Calculated properties

Task: estimate the r2SCAN result for Cr8Rh (I4/mmm).
Answer: density 7.25 g/cm³

Q: What does r2SCAN give for Ta5Ga2Sb (Fmmm)?
A: The density is 14 g/cm³.

Q: What does r2SCAN give for AgGa2Al9 (P4/mmm) (remark: elastically unstable)?
A: The density is 4.05 g/cm³.

Q: What does r2SCAN give for SrLa3Ge8 (P-4m2)?
A: The density is 6.14 g/cm³.

Task: estimate the r²SCAN+rVV10 result for RbSrNbS4 (P21/m) (remark: elastically unstable).
Answer: density 3.20 g/cm³

Q: What does r2SCAN give for Mg2ZrIn5 (I4/mmm) (remark: elastically unstable)?
A: The density is 6.42 g/cm³.

Q: What does r2SCAN give for BaNbF6 (C2/m)?
A: The density is 4.70 g/cm³.

Q: What does r2SCAN give for Cu3O4 (P21/c)?
A: The density is 5.96 g/cm³.

Task: estimate the r2SCAN result for Lu5Si3C (P63/mcm).
Answer: density 8.94 g/cm³

Q: What does r2SCAN give for Ta3Nb4Co6 (R-3m)?
A: The density is 11.3 g/cm³.

Task: estimate the r2SCAN result for Sr2MgCuZn2 (Ibam).
Answer: density 4.16 g/cm³

Task: estimate the r2SCAN result for Mg4Au5Ga (P4/mmm).
Answer: density 11 g/cm³

Q: What does r2SCAN give for K2TaNbO6 (P4mm)?
A: The density is 5.80 g/cm³.

Task: estimate the r2SCAN result for Ga2GeSe4 (Cccm).
Answer: density 5.18 g/cm³

Task: estimate the r2SCAN result for La2Au4Sn3Ge (P-4m2).
Answer: density 10.5 g/cm³

When Fe2O3 (α, R-3c) is measured, the density is 5.24 g/cm³ (mineral).
Task: estimate the r²SCAN+U result for post-perovskite Fe2O3 (Cmcm) (remark: elastically unstable).
Answer: density 5.55 g/cm³

Q: What does r2SCAN give for Ba2Mg4AlGe3 (P-4m2)?
A: The density is 4.08 g/cm³.

Task: estimate the r2SCAN result for CaLa2Al2 (Cmmm).
Answer: density 3.79 g/cm³

Q: What does r²SCAN+U give for Bi2MnF11 (C2/c)?
A: The density is 5.52 g/cm³.

Task: estimate the r²SCAN+U result for Ag3NiF7 (C2/m).
Answer: density 5.80 g/cm³

Task: estimate the r2SCAN result for Zr5Ti7O24 (P2).
Answer: density 4.95 g/cm³

Task: estimate the r²SCAN+rVV10 result for TaV2Se2S4 (P3m1).
Answer: density 5.29 g/cm³

Task: estimate the r2SCAN result for AgPO2F2 (C2/c).
Answer: density 3.68 g/cm³

Task: estimate the r²SCAN+U result for Ba2FeO4 (Pnma).
Answer: density 5.57 g/cm³